DFT results

the gas-phase dissociative ionization e⁻ + PH2(SH) → PH2 + SH⁺ + 2 e⁻ was studied in B2GP-PLYP-D3(BJ)//ωB97X-D3(BJ) (remark: not checked against measurements), where its thermochemical threshold energy at 0 K equals 13.00 eV.
A Zr_Ta center in rocksalt CTa [Fm-3m, cubic] was studied in RPBE (remark: not checked against measurements), where its isotropic principal value of the elastic dipole (positive if it expands the crystal) equals 6.0 eV.
Within r2SCAN+rVV10, Ge:Hf0.5Zr0.5O2 in the antipolar Pbca phase, 18.8 cation% Ge (cell and ions relaxed to zero stress, single Hf13Zr13Ge6O64 SQS cell) is found to have an effective coordination number of O of 3.0 and a mean bond length of O of 2.071 Å.
Within r2SCAN + defect scattering theory, AlZr [Cmcm, orthorhombic] (remark: not checked against measurements) is found to have a residual resistivity per at.% of excess Zr (dilute limit, with Zr on Al's site as the compensating defect) of 39.2 μΩ cm and a residual resistivity per at.% of excess Al (dilute limit, with Al on Zr's site as the compensating defect) of 37.0 μΩ cm.